First-principles data

When Nb incorporated on the Hf sublattice (6-fold site) in Ca4Hf4O11 (Pm) (1 in 8) is calculated with r2SCAN meta-GGA (remark: doubtful: two programs disagree under PBEsol), the substitutional energy is 3.3 eV.

We ran DFT (PBEsol) on a neutral P interstitial in In8P7As (Pmmm) (32-atom cell) and found that its DOS within ~0.4 eV of E_F is 0.344 states/eV per atom.

When a neutral vacancy on the Ge sublattice (3-fold site) in Y3Pt4Ge4 (C2/m) (33-atom cell, from the pure elements) is calculated with DFT (PBEsol), the E_form is 2.4 eV.

We ran DFT (PBEsol) on the (010) surface of Cu2ZnSiSSe3 (Cm) (11.5 Å film) and found that its electron affinity is 4.2 eV.